Computed values

* Zn₂Pt₉Hf (space group P4/mmm): HSEsol N(E) within ~0.4 eV of EF 0.531 states/eV per atom
* Pt₉Hf₂Sb (space group P4/mmm), neutral Pt-site vacancy (V_Pt) (site 2 of 4), calculated in a cell of 24 atoms: r2SCAN+rVV10 N(E) within ~0.4 eV of EF 0.389 states/eV per atom
* Ta₃HfC₃ (space group R3m), W replacing Ta (W_Ta) (site 3 of 3), sublattice concentration 1/12: r²SCAN N(E) within ~0.4 eV of EF 0.354 states/eV per atom
* CuRh (space group P4/nmm), neutral Cu antisite on the Rh site (Cu_Rh), calculated in a cell of 32 atoms: GGA-PBEsol N(E) within ~0.4 eV of EF 0.978 states/eV per atom